| Formula | Case | Theory | Remark | Formation energy at the electrode's Fermi level (against graphite) [eV] |
|---|---|---|---|---|
| interstitial C in a heterostructure of amorphous HfO$_{2}$ between TiN(001) electrodes | at interface 1, within the outer electrode plane, coverage 8.6×10¹³ cm⁻² | LAK | one site in one model; not checked against measurements | 2.08 |